DFT results

Q: What does r²SCAN+U+rVV10 give for Ti2SeBr4 (C2/m)?
A: The formation energy per atom is -1.3 eV atom⁻¹.